crystal; symmetry; system; theory; D(E) averaged from about 0.4 eV below to about 0.4 eV above E_F [states/eV per atom]
rock-salt ScSe; Fm-3m, #225; aluminum substitutional on scandium (AlSc), 1 in 16; TM; 0.549
TiAu9; C2/m, #12; -; r²SCAN+SOC; 0.438